Simulation summary

r2SCAN meta-GGA gives sodium at an interstitial site in magnesium oxide (MgO) (q = +1) an on-site force constant of Na (in any direction) of 19.4 eV/Å².